Computed values

Task: estimate the PBEsol result for orthorhombic HgCdMgS3 [C222].
Answer: volume 24.2 Å³/atom